Simulation summary

Ca36N11HTe18 (No. 5) was studied in DFT (r2SCAN), where its calculated density equals 3.91 g/cm³, its energy relative to competing phases equals 17 meV per atom and its E_coh per atom equals 4.10 eV atom⁻¹.
Within DFT (r2SCAN), VMoN3 (No. 63) is found to have a site magnetic moment (max.) of 0.84 μ_B, a magnetization of 0.39 T, a Fermi-level spin polarization magnitude of 50 % and an energy advantage of parallel spin alignment over the best alternative arrangement of 14 meV per magnetic atom.
Within DFT (r2SCAN), Bi14RuO24 (I-4) is found to have a cell volume per atom of 17.2 A^3/atom.
a (0001)-oriented In3Se2 surface (No. 166) was studied in r²SCAN+rVV10, where its surface formation energy equals 0.32 J/m².
Sc2CSe (No. 227) was studied in DFT (r2SCAN), where its cell volume per atom equals 16.3 A^3/atom.
Within HSEsol, stannite Cu2HgSiTe4 is found to have a cell volume per atom of 27.2 A^3/atom.
Within r²SCANh, Mg6Nb5O17(PO4) (No. 8) is found to have a calculated band gap of 5.19 eV.
Within r²SCAN+rVV10, Cu9Mg2InSn4Te16 (P-4) is found to have a ΔE_f of -0.27 eV atom⁻¹.
Within DFT (r2SCAN), a (001)-oriented SrIrGa4 surface (No. 51) is found to have a surface formation energy of 0.86 J/m².
Sr2(SO4)2·H2O (No. 144) was studied in DFT (r2SCAN), where its ΔE_f equals -2.13 eV atom⁻¹.
Within DFT (r2SCAN), a (001)-oriented Ti2TaC3 surface (No. 71) is found to have an E_vac − E_F of 3.86 eV.
a (001)-oriented NbS2I2 surface (No. 12) was studied in r²SCAN+D4, where its surface formation energy equals 0.09 J/m².